At the DD-RSH-CAM level, Mg2SnSiN4 (space group No. 121) (at 8 GPa) shows a calculated energy gap of 3.70 eV.
According to LDA, alpha-Zn2V2O7 ((001) biaxial strain, ε = +3%) has a calculated energy gap of 2.48 eV.
According to r2SCAN, ordered Cd0.25Mg0.75O (space group No. 115) has a calculated energy gap of 2.26 eV.
According to LDA, the Mg-Cd-Pt-Au compound Mg5CdPt4Au2 (space group No. 139) has a calculated energy gap of 0.00 eV.
According to r2SCAN, the Mg-Y-In-Cu compound MgYInCu (space group No. 216) (in the unit cell of MgYAgCu) has a calculated energy gap of 0.00 eV.
According to HSE06, K2Na2SSe (space group P4mm) has a calculated energy gap of 3.21 eV.
According to LDA, the Hf-Cr-Mn compound Hf2CrMn3 (space group No. 166) (remark: doubtful) has a calculated energy gap of 0.00 eV.
At the evGW0@r2SCAN level, CsRbHCl (space group No. 160) ((0001) biaxial strain, ε = +0.8%) shows a calculated energy gap of 6.15 eV.